DFT results

Crystal & Space group & Case & Theory & Remark & Result \\
\hline
tetragonal LaCoNiAs$_{2}$ & No. 119 & - & PBEsol+SOC & - & D(E) averaged from about 0.2 eV below to about 0.2 eV above E$_{F}$ 0.889 states/eV per atom; maximum atom-resolved spin moment 0.474 Bohr magnetons; magnitude of the largest atomic orbital magnetic moment 0.060 Bohr magnetons \\
rhombohedral ZrTi$_{2}$Se$_{6}$ & No. 148 & (0001) in-plane biaxial strain of +4.5% & optB86b-vdW & - & D(E) averaged from about 0.2 eV below to about 0.2 eV above E$_{F}$ 0.419 states/eV per atom \\
tetragonal CaNiPdSi$_{2}$ & No. 119 & - & DFT (LDA) & - & D(E) averaged from about 0.2 eV below to about 0.2 eV above E$_{F}$ 0.560 states/eV per atom \\
MgYLu2O & P4/mmm & - & DFT-r2SCAN & - & D(E) averaged from about 0.2 eV below to about 0.2 eV above E$_{F}$ 0.487 states/eV per atom; Drude plasma energy ħω_p averaged over directions 3.339 eV; ħω_p,ab 3.178 eV; c-axis Drude plasma frequency 3.640 eV; direction-averaged resistivity scaling figure of merit (ρ$_{0λ}$) 19.31 10⁻¹⁶ Ω m²; bulk resistivity × MFP, basal plane 21.11 10⁻¹⁶ Ω m² \\
orthorhombic Y$_{3}$SbSe$_{2}$ & No. 71 & - & HSEsol & - & D(E) averaged from about 0.2 eV below to about 0.2 eV above E$_{F}$ 0.361 states/eV per atom \\
rhombohedral MgTa$_{2}$C & No. 166 & - & HSEsol & - & D(E) averaged from about 0.2 eV below to about 0.2 eV above E$_{F}$ 0.261 states/eV per atom; average electron speed at the Fermi level 4.152 10⁵ m/s \\
tetragonal Zr$_{2}$CuSb$_{3}$ & No. 115 & - & DFT-r2SCAN & doubtful: the average over energy may be far from the value at the Fermi level itself, and can even change the other way & D(E) averaged from about 0.2 eV below to about 0.2 eV above E$_{F}$ 0.489 states/eV per atom \\
orthorhombic PtNi$_{5}$ & No. 65 & - & DFT-HSE06 & - & D(E) averaged from about 0.2 eV below to about 0.2 eV above E$_{F}$ 0.286 states/eV per atom; spin polarisation of the electronic states near the Fermi level -25.58 %; maximum atom-resolved spin moment 1.000 Bohr magnetons \\